Calculated properties

Ga₆Fe₆Hf (Immm) by PBEsol+DMFT at 600 K with a fixed double counting, paramagnetic → DMFT bandgap Eg in the PM phase 0.0 eV, ratio of the DMFT effective mass to the band mass 3.83, DMFT Sommerfeld coefficient per mole of formula units 265.8 mJ/(mol K²), largest instantaneous local magnetic moment along one axis from DMFT 2.17 μB, largest long-time local moment (z component, paramagnetic DMFT) 1.47 μB
Mn₄Tb₃CaO₁₂ (Pm), double counting: fixed, kelvin: 600 by r2SCAN+DMFT at 600 K with a fixed double counting, paramagnetic (remark: 4f levels left out; 4f moments left out) → DMFT bandgap Eg in the PM phase 0.0 eV, largest long-time local moment (z component, paramagnetic DMFT) 2.40 μB, largest instantaneous local magnetic moment along one axis from DMFT 2.66 μB
TiYSi (P4/nmm) by r2SCAN+DMFT at 600 K with a fixed double counting, paramagnetic → DMFT bandgap Eg in the PM phase 0.0 eV, ratio of the DMFT effective mass to the band mass 1.20, DMFT Sommerfeld coefficient per mole of formula units 9.2 mJ/(mol K²), instantaneous local moment (DFT+DMFT) 1.624 μB, long-lived local magnetic moment (DMFT) 0.28 μB
Sm4Co3Ga16 (P4/mmm) by PBEsol+DMFT at 600 K with a fixed double counting, paramagnetic (remark: 4f levels left out; 4f moments left out) → DMFT bandgap Eg in the PM phase 0.0 eV, ratio of the DMFT effective mass to the band mass 1.12, DMFT Sommerfeld coefficient per mole of formula units 11.1 mJ/(mol K²), largest instantaneous local magnetic moment along one axis from DMFT 1.39 μB, largest long-time local moment (z component, paramagnetic DMFT) 0.08 μB
LaTi2Rh2 (I4/mmm), double counting: fixed, bands: pbesol, kelvin: 600 by PBEsol+DMFT at 600 K with a fixed double counting, paramagnetic → DMFT bandgap Eg in the PM phase 0.0 eV, ratio of the DMFT effective mass to the band mass 1.13, DMFT Sommerfeld coefficient per mole of formula units 15.1 mJ/(mol K²), long-lived local magnetic moment (DMFT) 0.16 μB, instantaneous local moment (DFT+DMFT) 1.593 μB
TiAlFeO₅ (Cmc2₁), u: 12.0, double counting: following, bands: pbesol, kelvin: 600 by PBEsol+DMFT at 600 K with U = 12 eV, paramagnetic → DMFT bandgap Eg in the PM phase 2.28 eV, largest long-time local moment (z component, paramagnetic DMFT) 4.79 μB, largest instantaneous local magnetic moment along one axis from DMFT 4.81 μB
GaVTiN (P-3m1) by r2SCAN+DMFT at 600 K with a fixed double counting, paramagnetic → DMFT bandgap Eg in the PM phase 0.0 eV, ratio of the DMFT effective mass to the band mass 1.24, DMFT Sommerfeld coefficient per mole of formula units 5.4 mJ/(mol K²), largest instantaneous local magnetic moment along one axis from DMFT 1.82 μB, largest long-time local moment (z component, paramagnetic DMFT) 0.18 μB
Os₅Mn₃ (Cmmm), double counting: fixed, bands: pbesol, kelvin: 600 by PBEsol+DMFT at 600 K with a fixed double counting, paramagnetic → DMFT bandgap Eg in the PM phase 0.0 eV, ratio of the DMFT effective mass to the band mass 2.60, DMFT Sommerfeld coefficient per mole of formula units 69.2 mJ/(mol K²), long-lived local magnetic moment (DMFT) 1.84 μB, largest instantaneous local magnetic moment along one axis from DMFT 2.66 μB
NiCrTiS4 (Cm), double counting: fixed, bands: pbesol, kelvin: 600 by PBEsol+DMFT at 600 K with a fixed double counting, paramagnetic → DMFT bandgap Eg in the PM phase 0.0 eV, largest long-time local moment (z component, paramagnetic DMFT) 2.99 μB, largest instantaneous local magnetic moment along one axis from DMFT 3.26 μB
Zn₃Ni (I4/mmm) by r2SCAN+DMFT at 600 K with a fixed double counting, paramagnetic → DMFT bandgap Eg in the PM phase 0.0 eV, ratio of the DMFT effective mass to the band mass 1.10, DMFT Sommerfeld coefficient per mole of formula units 2.5 mJ/(mol K²), largest instantaneous local magnetic moment along one axis from DMFT 0.85 μB, largest long-time local moment (z component, paramagnetic DMFT) 0.02 μB
Ir₇Fe (Fm-3m), double counting: fixed, kelvin: 600 by r2SCAN+DMFT at 600 K with a fixed double counting, paramagnetic → DMFT bandgap Eg in the PM phase 0.0 eV, largest instantaneous local magnetic moment along one axis from DMFT 2.09 μB
Ti₂Zr₂N₃ (R-3m), double counting: following, bands: r2scan, kelvin: 600 by r2SCAN+DMFT at 600 K, paramagnetic → DMFT bandgap Eg in the PM phase 0.0 eV, ratio of the DMFT effective mass to the band mass 1.11, DMFT Sommerfeld coefficient per mole of formula units 7.7 mJ/(mol K²), long-lived local magnetic moment (DMFT) 0.09 μB, instantaneous local moment (DFT+DMFT) 1.484 μB
RhCrTi₂ (P4/mmm) by r2SCAN+DMFT at 600 K with a fixed double counting, paramagnetic → DMFT bandgap Eg in the PM phase 0.0 eV, ratio of the DMFT effective mass to the band mass 1.30, DMFT Sommerfeld coefficient per mole of formula units 9.0 mJ/(mol K²), instantaneous local moment (DFT+DMFT) 1.982 μB, long-lived local magnetic moment (DMFT) 0.45 μB
orthorhombic NiMnGe (Pnma) by PBEsol+DMFT at 600 K with a fixed double counting, paramagnetic → DMFT bandgap Eg in the PM phase 0.0 eV, largest instantaneous local magnetic moment along one axis from DMFT 3.38 μB, largest long-time local moment (z component, paramagnetic DMFT) 3.14 μB
Mn₂ScB (Cmcm), double counting: fixed, bands: pbesol, kelvin: 600 by PBEsol+DMFT at 600 K with a fixed double counting, paramagnetic → DMFT bandgap Eg in the PM phase 0.0 eV, ratio of the DMFT effective mass to the band mass 2.70, DMFT Sommerfeld coefficient per mole of formula units 32.7 mJ/(mol K²), largest long-time local moment (z component, paramagnetic DMFT) 1.40 μB, largest instantaneous local magnetic moment along one axis from DMFT 2.46 μB
Fe3NiN (Pm-3m) by r2SCAN+DMFT at 600 K with a fixed double counting, paramagnetic → DMFT bandgap Eg in the PM phase 0.0 eV, largest instantaneous local magnetic moment along one axis from DMFT 2.21 μB